crystal  symmetry  case  functional  remark  result
AsSbSe3  -  sheet  PET-OMat-S+D3(BJ) (machine-learned potential)  -  lowest zone-center optical phonon frequency (negative if imaginary) 55.81 cm-1
ScInCu2O4  #164  (11-20) in-plane biaxial strain of +1.5%  PET-OMat-S (machine-learned potential)  -  V/N 13.9 Å3/atom
Ru5Nb2Ta2Ti  #123  (001) in-plane biaxial strain of +3%  PBE  -  DOS within ~0.2 eV of EF 1.274 states/eV per atom; mean biaxial stress (tension positive) 5.285 GPa
ScBN2  #187  -  LDA  without LO-TO splitting  highest-frequency Γ mode without LO–TO splitting 986 cm-1